DFT results

r2SCAN gives Ca4TlPb3 (R-3m) an average volume per atom of 29.8 Å3/atom.